- C9H18Cl4N3O2P3 [P-1]: r²SCAN+rVV10 ΔE(VB1–VB2) 0.00 eV
- NaCaHoBr6 [P-31c]: r²SCAN+rVV10 ΔE(VB1–VB2) 0.05 eV
- monoclinic SrGeSe3 [C2/m, #12]: r²SCAN+rVV10 ΔE(VB1–VB2) 0.44 eV
- orthorhombic AcBrF2 [Cmcm, #63]: r2SCAN ΔE(VB1–VB2) 0.39 eV
- orthorhombic Rb2MgBr3Cl [Immm, #71]: r²SCAN+rVV10 ΔE(VB1–VB2) 0.07 eV
- triclinic C14H24Cl2N4O10 [P-1, #2]: r²SCAN+rVV10 ΔE(VB1–VB2) 0.06 eV
- orthorhombic FrMgGaF6 [Imma, #74]: r2SCAN ΔE(VB1–VB2) 0.00 eV
- monoclinic RbAlP2Se7 [C2, #5]: r²SCAN+rVV10 ΔE(VB1–VB2) 0.03 eV
- IrSb3 [Im-3]: r2SCAN ΔE(VB1–VB2) 1.09 eV
- orthorhombic Ba2ZnAs2 [Cmc21, #36]: r²SCAN+rVV10 ΔE(VB1–VB2) 0.39 eV
- triclinic C15H11CrNO3 [P-1, #2]: r²SCAN+rVV10 ΔE(VB1–VB2) 0.00 eV
- YSF [R-3m]: r2SCAN ΔE(VB1–VB2) 0.00 eV
- rhombohedral FrTl(SeO4)2 [R-3, #148]: r2SCAN ΔE(VB1–VB2) 0.00 eV
- cubic SrCaAuBi [F-43m, #216]: r²SCAN+rVV10 ΔE(VB1–VB2) 1.14 eV
- yttrium aluminum garnet (Y3Al5O12): r2SCAN ΔE(VB1–VB2) 0.00 eV
- orthorhombic LaAgSnTe3 [Cmcm, #63]: r²SCAN+rVV10 ΔE(VB1–VB2) 0.09 eV